6-layer MoS2 in AbA BcB CaC BcB AbA BcB stacking (anion positions in capital letters, lowest atomic plane first) was studied in r2SCAN+rVV10, where its vdW gap d_vdW between layers 1 and 2 from the bottom (atomic plane to atomic plane) equals 3.103 angstrom, its vdW gap d_vdW between layers 2 and 3 from the bottom (atomic plane to atomic plane) equals 3.095 angstrom, its vdW gap d_vdW between layers 3 and 4 from the bottom (atomic plane to atomic plane) equals 3.094 angstrom, its vdW gap d_vdW between layers 4 and 5 from the bottom (atomic plane to atomic plane) equals 3.096 angstrom and its vdW gap d_vdW between layers 5 and 6 from the bottom (atomic plane to atomic plane) equals 3.105 angstrom.